Computed values

Ni4 O8 Si1 Sn1 in F-43m, under an applied pressure of 8 GPa by r2SCAN → highest spin magnetic moment among all atomic sites 1.662 Bohr magnetons
Br5 Cl1 Rb2 V2 in Amm2 by HSE06 (remark: not the ground state) → highest spin magnetic moment among all atomic sites 2.508 Bohr magnetons
Ba2 Cu1 Ni1 O4 in C2/m, biaxial ε_∥ = -2%, (001) plane by TASK → highest spin magnetic moment among all atomic sites 0.517 Bohr magnetons
FeAs2O in Pmc21, -3.6% uniaxial strain along [100] by SOGGA → highest spin magnetic moment among all atomic sites 3.064 Bohr magnetons